DFT results

Crystal, Space group, Theory, Result
ClKO3Pu, Cmcm, r²SCAN+U, volume per atom 20.1 Å³ per atom
HgMg2Te3, Cc, r²SCAN+rVV10, hole effective mass at 10° from the normal to the ab plane 0.54 m_e; hole effective mass m_h* at 10° from [100] 0.92 m_e; b-axis hole effective mass 1.2 m_e
Hg2Sb3Br, C2/c, r²SCAN+rVV10, occupied Br 4p band center relative to the valence band maximum -1.93 eV
CoF4Mg, I-42m, r²SCAN+U, cobalt 3d occupation number per atom 7.1; occupied Co 3d band center relative to the valence band maximum -2.03 eV; fluorine 2p occupation number per atom 5.8; occupied F 2p band center relative to the valence band maximum -3.89 eV